First-principles data

Task: estimate the r2SCAN+rVV10 result for RbPb2IO6 (R3).
Answer: net magnetization 0.00 Bohr magnetons per atom

Q: What does r2SCAN+rVV10 give for NaAlSeS (Pna21)?
A: The net magnetization is 0.00 Bohr magnetons per atom.

Task: estimate the HSE result for Ga2SrTe4 (I-4, tetragonal).
Answer: net magnetization 0.00 Bohr magnetons per atom

Q: What does HSE give for MgTiN2 (Pmmn)?
A: The net magnetization is 0.00 Bohr magnetons per atom.

Task: estimate the r²SCAN result for HgO2Y2 (I4/mmm, tetragonal).
Answer: net magnetization 0.00 Bohr magnetons per atom

Task: estimate the r²SCAN result for CaGaHg (P-6m2, hexagonal).
Answer: net magnetization 0.00 Bohr magnetons per atom

Task: estimate the vdW-DF-cx result for tin telluride (Pnma, orthorhombic).
Answer: net magnetization 0.00 Bohr magnetons per atom

Task: estimate the r2SCAN+rVV10 result for I3P12Y (P-1, triclinic).
Answer: net magnetization 0.00 Bohr magnetons per atom

Task: estimate the r²SCAN result for β′-RuTa.
Answer: net magnetization 0.00 Bohr magnetons per atom

Task: estimate the r2SCAN+D4 result for LaSbTe (P4/nmm, tetragonal).
Answer: net magnetization 0.00 Bohr magnetons per atom

Task: estimate the r²SCAN result for tantalum dioxyfluoride (P3121, trigonal).
Answer: net magnetization 0.00 Bohr magnetons per atom

Task: estimate the r2SCAN+rVV10 result for potassium disulfide (Immm, orthorhombic).
Answer: net magnetization 0.00 Bohr magnetons per atom

Q: What does r2SCAN+rVV10 give for CuAl2Te3I (Cm)?
A: The net magnetization is 0.00 Bohr magnetons per atom.

Task: estimate the r2SCAN+rVV10 result for Na2HgSnTe4 (I-4).
Answer: net magnetization 0.00 Bohr magnetons per atom

Q: What does r²SCAN give for PdPtBe (P4/mmm) (remark: the magnetic order is undecided)?
A: The net magnetization is 0.04 Bohr magnetons per atom.

Task: estimate the GGA-PBE result for HNSc2 (R-3m, rhombohedral).
Answer: net magnetization 0.00 Bohr magnetons per atom

Task: estimate the HSE result for ILaO2Sr (Cmcm, orthorhombic).
Answer: net magnetization 0.00 Bohr magnetons per atom

Task: estimate the r2SCAN+rVV10 result for CaP2Pt (Cmcm, orthorhombic).
Answer: net magnetization 0.00 Bohr magnetons per atom

Task: estimate the r2SCAN+rVV10 result for CuI (P3m1).
Answer: net magnetization 0.00 Bohr magnetons per atom

Task: estimate the r²SCAN result for copper(II) fluoride (Pbca, orthorhombic).
Answer: net magnetization 0.00 Bohr magnetons per atom

Q: What does r²SCAN give for LiF (Cmc21)?
A: The net magnetization is 0.00 Bohr magnetons per atom.

Task: estimate the r²SCAN result for Ag2H3LiS3 (Cm, monoclinic).
Answer: net magnetization 0.00 Bohr magnetons per atom

Q: What does r²SCAN give for AlH5Rb2 (P4/mmm, tetragonal)?
A: The net magnetization is 0.00 Bohr magnetons per atom.

Task: estimate the r²SCAN result for ThBeSi (P63/mmc).
Answer: net magnetization 0.00 Bohr magnetons per atom